Calculated properties

crystal; case; theory; remark; binding energy of occupied level 13 (counted from the highest, with levels of like energy grouped) [eV]; binding energy of occupied level 14 (counted from the highest, with levels of like energy grouped) [eV]; binding energy of occupied level 15 (counted from the highest, with levels of like energy grouped) [eV]; binding energy of occupied level 16 (counted from the highest, with levels of like energy grouped) [eV]; binding energy of occupied level 17 (counted from the highest, with levels of like energy grouped) [eV]
gaseous VO(OiPr); name: isopropoxooxovanadium; G0W0@ωB97X-D3(BJ)//ωB97X-D3(BJ); not checked against measurements; 19.3; 22.5; 24.3; 26.7; 30.0